First-principles data

According to r2SCAN+rVV10, NbVS6 (P-1) has a mass per unit volume of 3.79 g cm⁻³, an energy above the lowest-energy combination of other phases of 50 meV atom⁻¹ and an E_coh of 4.62 eV per atom.

According to r2SCAN+D4, Ge3Sb2Te5I2 (P-3m1) has a mass per unit volume of 5.88 g cm⁻³.

According to r²SCAN, BaSbO3 (R-3) has a mass per unit volume of 6.68 g cm⁻³, an energy above the lowest-energy combination of other phases of 69 meV atom⁻¹ and an E_coh of 4.82 eV per atom.

At the r²SCAN level, CsScF4 (P4/mmm) shows a mass per unit volume of 3.78 g cm⁻³, an energy above the lowest-energy combination of other phases of 8 meV atom⁻¹ and an E_coh of 5.26 eV per atom.

At the r²SCAN level, AgBe2Zn2P3 (R-3m) shows a mass per unit volume of 4.46 g cm⁻³, an energy above the lowest-energy combination of other phases of 113 meV atom⁻¹, an E_coh of 3.11 eV per atom and an electronic DOS g(EF) of 0.02 per eV per atom.

According to r²SCAN, LiBiO2 (Pccm) has a mass per unit volume of 7.17 g cm⁻³, an energy above the lowest-energy combination of other phases of 6 meV atom⁻¹ and an E_coh of 3.98 eV per atom.

According to vdW-DF-cx, LaN (P4/nmm) has a mass per unit volume of 6.99 g cm⁻³, an energy above the lowest-energy combination of other phases of -159 meV atom⁻¹ and an electronic DOS g(EF) of 0.04 per eV per atom. As measured, LaN (Fm-3m) has a density of 6.73 g/cm³.

According to r2SCAN+rVV10, Cs2K8U5O20 (I4/mmm) has a mass per unit volume of 5.45 g cm⁻³, an energy above the lowest-energy combination of other phases of 9 meV atom⁻¹ and an E_coh of 5.61 eV per atom.